Simulation summary

S migration along the hcp Ru (11-21)[1-100] symmetric tilt GB / DFT (PBEsol) (remark: the same calculation in r2SCAN missed its lab check) / migration barrier of the pair of substitutional S and a vacancy on Ru sites (along [1-100]) 1.67 eV / migration barrier of the pair of substitutional S and a vacancy on Ru sites (along [11-2-6]) 1.80 eV / migration barrier of the S interstitial or interstitialcy (along [1-100]) 0.85 eV / migration barrier of the S interstitial or interstitialcy (along [11-2-6]) 1.07 eV